We ran r2SCAN meta-GGA on Ba3NaO6Pd (space group R-3c) and found that its formation energy is -2.1 eV per atom.
When La24O60PbTi11 (space group Pm) is calculated with r2SCAN meta-GGA, the formation energy is -3.6 eV per atom.
We ran r2SCAN meta-GGA on Bi2O6S (space group C2/c) and found that its formation energy is -1.5 eV per atom.
When NdO32Zr15 (space group P1) is calculated with GGA-PBEsol, the formation energy is -3.5 eV per atom.
We ran r2SCAN meta-GGA on HHf12Sc4 (space group P3m1) (no spin) and found that its formation energy is 0.0 eV per atom.
When IrMoNi2 (space group Pnma) is calculated with r2SCAN meta-GGA, the formation energy is -0.2 eV per atom.
We ran r2SCAN meta-GGA on Co3Ga (space group P63/mmc) and found that its formation energy is 0.0 eV per atom.
We ran HSEsol on Ag2O3 (space group Fdd2) and found that its formation energy is 0.2 eV per atom. Measurements on it find a formation enthalpy of 33.9 kJ/mol (298 K).
When AlAs6Ga17O42 (space group P1) is calculated with r²SCANh, the formation energy is -1.9 eV per atom.
We ran r2SCAN meta-GGA on HgRu2Y3 (space group P4/mmm) and found that its formation energy is -0.4 eV per atom.
We ran r2SCAN meta-GGA on Fe31P (space group Fm-3m) and found that its formation energy is 0.0 eV per atom.
We ran r²SCANh on Cu2CdIn2Se5 (space group Cm) and found that its formation energy is -0.6 eV per atom.